compound, space group, case, functional, remark, result
Sc3S4, I4/mmm, -, r2SCAN meta-GGA, -, density of states N(E) averaged over approximately EF ± 0.4 eV 0.304 states/eV per atom
B20 nickel monosilicide, #198, "Sn at the Si position (Sn_Si), Sn doping level: 25%", vdW-DF3-opt2, -, density of states N(E) averaged over approximately EF ± 0.4 eV 0.429 states/eV per atom
D019 Ir3Mo, -, "Y at the Mo position (Y_Mo), 1 in every 6 substituted", PBEsol+SOC, -, density of states N(E) averaged over approximately EF ± 0.4 eV 0.563 states/eV per atom
GaZn2NiIr2Zr3, #8, -, HSE06 hybrid DFT, -, density of states N(E) averaged over approximately EF ± 0.4 eV 0.515 states/eV per atom
Zr5Si4, #193, -, vdW-DF-cx, -, density of states N(E) averaged over approximately EF ± 0.4 eV 0.527 states/eV per atom
Bi3Hf2Sb3, #8, -, optB88-vdW, -, density of states N(E) averaged over approximately EF ± 0.4 eV 0.495 states/eV per atom
HfSc3Mg2, #123, -, M11-L, -, density of states N(E) averaged over approximately EF ± 0.4 eV 0.751 states/eV per atom
Ir7Ru9, #156, "Ag at the Ru position (Ag_Ru) (site 1 of 9), Ag doping level: 3.7%", r2SCAN meta-GGA, -, density of states N(E) averaged over approximately EF ± 0.4 eV 0.917 states/eV per atom
CuAu6, #123, "neutral Au monovacancy (V_Au) (10-fold site), simulation box of 28 atoms", r2SCAN meta-GGA, -, density of states N(E) averaged over approximately EF ± 0.4 eV 0.277 states/eV per atom
AlCuCo, #216, "Pt at the Cu position (Pt_Cu), 1 in every 8 substituted", rMS-RPBEl, -, density of states N(E) averaged over approximately EF ± 0.4 eV 0.578 states/eV per atom; spin polarization ratio near the Fermi energy -32.09 %; total spin moment ms of the cell 13.24 μB; largest atomic spin magnetic moment 1.677 μB
ZrNbTi6Si8, P2/m, -, r2SCAN meta-GGA, -, density of states N(E) averaged over approximately EF ± 0.4 eV 0.553 states/eV per atom
Mn5Si3, #193, "Sb at the Si position (Sb_Si), Sb doping level: 8.33%", DFT (PBEsol), doubtful, density of states N(E) averaged over approximately EF ± 0.4 eV 1.114 states/eV per atom; spin polarization ratio near the Fermi energy 2.75 %; total spin moment ms of the cell 1.977 μB; largest atomic spin magnetic moment 2.412 μB